crystal, space group, case, theory, result
YScTe6, Pmmn, -, r2SCAN+rVV10, volume 29.1 Å³ per atom
tetragonal PrCr2Si2C, "P4/mmm, tetragonal", (113) surface plane, r2SCAN, work function 4.02 eV